Simulation summary

According to SevenNet-0 (machine-learned potential), monoclinic Ta$_{3}$Mo$_{2}$VC$_{6}$ (space group Pm, #6) ((100)-plane biaxial strain: -3%) has an energy relative to the unstrained cell of 18.16 meV/atom and a mean in-plane stress, positive in tension of -9.420 GPa.

At the GGA-PBE level, tetragonal HfZrTa$_{2}$O$_{8}$ (space group P$\bar{4}$m2, #115) (using the HfZrTi$_{2}$O$_{8}$ cell parameters) shows a mean distance to the nearest neighbour of 2.039 Å and a mean distance from the Ta site to its 4 nearest neighbours of 2.024 Å.

At the PET-OMat-S (machine-learned potential) level, full-Heusler MnRh$_{2}$Ti shows a shear modulus (Hill average) of 40.16 GPa, a Young's modulus (Hill average) of 111.7 GPa, an elastic constant C11 of 187.0 GPa, an elastic constant C12 of 160.0 GPa, an elastic constant C44 of 80.00 GPa and a Poisson's ratio (Hill average) of 0.390.

At the SevenNet-l3i5 (machine-learned potential) level, rhombohedral Al$_{2}$CTe (space group R3m, #160) ([1$\bar{1}$00] axis strained uniaxially by -1%) shows a volume of 18.4 Å³ per atom.